Simulation summary

HSE06-D3(BJ)//r²SCAN+rVV10 gives the etch step (*Si)2SiBr2 + HBr(g) → (*Si)SiBr3 + *SiH (HBr breaking the Si-Si back bond; once the site has reacted with 1 HBr) on (111) surface of silicon with one Br atop every top-layer Si atom (1.15 nm² cell) (remark: r2SCAN+rVV10 missed its lab check on barriers; a barrierless path may exist; a higher saddle may lie on the way; includes the strain of a crowded layer; other bonds change too; the saddle covers only a later part of the step; the saddle covers only part of the step) a reverse barrier of 1.99 eV. HSE06-D3(BJ)//r²SCAN+rVV10 predicts that the reaction O-Ta(NMe2)4* + H → O-Ta(NMe2)3* + HNMe2 (ligand's removal by a hydrogen atom; following O-H* + Ta(NMe2)5 → O-Ta(NMe2)4* + HNMe2; the grafted Ta is bonded to one O of the surface) on SiO2(101) surface (α-cristobalite) bearing 4.9 OH/nm² as single silanols (1.63 nm² cell) (remark: not checked against measurements; other bonds change too) has a reverse barrier (from the adsorbed products) of 1.54 eV and an overall barrier (largest rise from any state to a later one, desorption included) of 0.83 eV.